First-principles data

- BaIn6Sn2 (P4/mmm, tetragonal): PBEsol (remark: doubtful) DOS within ~0.2 eV of EF 0.653 states/eV per atom